Simulation summary

Within GGA-PBEsol, CuCsO2 (Cmcm) (ε_biax = -1.5% in the (001) plane) (remark: doubtful) is found to have an ε(0) of 7.0.